| Crystal | Symmetry | Theory | Result |
|---|---|---|---|
| YMn3Ni2 | #65 | r²SCAN | mean Bader charge (Y) 1.68 e; mean Bader charge (Mn) 0.05 e; mean Bader charge (Ni) -0.91 e |
| Sc4Ni2Cu | #166 | r²SCAN | mean Bader charge (Sc) 1.40 e; mean Bader charge (Ni) -2.14 e; mean Bader charge (Cu) -1.31 e |
| CaLa2Ni | Cmcm | r²SCAN | mean Bader charge (Ca) 1.11 e; mean Bader charge (La) 0.44 e; mean Bader charge (Ni) -2.00 e |
| C15H13NO4 | #2 | r2SCAN+rVV10 | mean Bader charge (C) 0.18 e; mean Bader charge (H) 0.27 e; mean Bader charge (O) -1.23 e; mean Bader charge (N) -1.35 e |
| C28H22Ag2Cl2O8 | #2 | r2SCAN+rVV10 | mean Bader charge (Ag) 0.68 e; mean Bader charge (H) 0.08 e; mean Bader charge (C) -0.05 e; mean Bader charge (O) -1.04 e; mean Bader charge (Cl) 3.26 e |
| C8H14MgN4O8 | #14 | r2SCAN+rVV10 | mean Bader charge (Mg) 1.78 e; mean Bader charge (C) 0.94 e; mean Bader charge (O) -1.31 e; mean Bader charge (N) -1.34 e; mean Bader charge (H) 0.47 e |
| La2MoO5 | #83 | r2SCAN+U | mean Bader charge (La) 2.17 e; mean Bader charge (Mo) 2.13 e; mean Bader charge (O) -1.29 e |
| half-Heusler TaCoSn | - | r²SCAN | mean Bader charge (Ta) 1.19 e; mean Bader charge (Co) -1.11 e; mean Bader charge (Sn) -0.08 e |
| K2NiBr6 | #225 | r2SCAN+U+rVV10 | mean Bader charge (K) 0.87 e; mean Bader charge (Ni) 0.92 e; mean Bader charge (Br) -0.44 e |
| Rb2HfTeO6 | #225 | r²SCAN | mean Bader charge (Rb) 0.83 e; mean Bader charge (Hf) 2.74 e; mean Bader charge (Te) 3.45 e; mean Bader charge (O) -1.31 e |
| Mn5ON4 | #71 | r²SCAN | mean Bader charge (Mn) 1.53 e; mean Bader charge (O) -1.37 e; mean Bader charge (N) -1.56 e |
| SrAgIn | #62 | r²SCAN | mean Bader charge (Sr) 1.34 e; mean Bader charge (Ag) -0.94 e; mean Bader charge (In) -0.41 e |
| DyRuAsO | #129 | r²SCAN | mean Bader charge (Dy) 2.09 e; mean Bader charge (Ru) -0.23 e; mean Bader charge (As) -0.45 e; mean Bader charge (O) -1.40 e |
| Y2Pt3Al5 | Cmc21 | r²SCAN | mean Bader charge (Y) 1.68 e; mean Bader charge (Pt) -3.62 e; mean Bader charge (Al) 1.50 e |
| Rh3ZnIn2 | P4/mmm | r²SCAN | mean Bader charge (Rh) -0.62 e; mean Bader charge (Zn) 0.45 e; mean Bader charge (In) 0.71 e |
| MgRh6Ir | Fm-3m | r²SCAN | mean Bader charge (Mg) 1.63 e; mean Bader charge (Rh) -0.23 e; mean Bader charge (Ir) -0.24 e |
| K4In2S5 | #2 | r2SCAN+rVV10 | mean Bader charge (K) 0.82 e; mean Bader charge (In) 1.28 e; mean Bader charge (S) -1.17 e |
| Sc3InO | Cmcm | r²SCAN | mean Bader charge (Sc) 1.19 e; mean Bader charge (In) -2.05 e; mean Bader charge (O) -1.52 e |
| Y2Cu4ZnGe3 | #115 | r²SCAN | mean Bader charge (Y) 1.73 e; mean Bader charge (Cu) -0.38 e; mean Bader charge (Zn) -0.01 e; mean Bader charge (Ge) -0.65 e |
| RbAgS | #63 | r2SCAN+rVV10 | mean Bader charge (Rb) 0.80 e; mean Bader charge (Ag) 0.18 e; mean Bader charge (S) -0.98 e |
| NaFeZr2F11 | C2/m | r2SCAN+U | mean Bader charge (Na) 0.92 e; mean Bader charge (Fe) 1.65 e; mean Bader charge (Zr) 2.90 e; mean Bader charge (F) -0.76 e |
| Mg2InSn2 | P4/mbm | r²SCAN | mean Bader charge (Mg) 1.50 e; mean Bader charge (In) 0.08 e; mean Bader charge (Sn) -1.54 e |
| BaMo6Te3S3 | #174 | r2SCAN+rVV10 | mean Bader charge (Ba) 1.43 e; mean Bader charge (Mo) 0.62 e; mean Bader charge (Te) -0.71 e; mean Bader charge (S) -1.01 e |
| Zr6TaIr5 | #65 | r²SCAN | mean Bader charge (Zr) 1.58 e; mean Bader charge (Ta) -0.46 e; mean Bader charge (Ir) -1.80 e |